Formula  Symmetry  System  Functional  Conduction-band effective mass [m_0]
NaLi₂F₃  P2/m  -1% biaxial strain in the (010) plane  PBEsol  0.72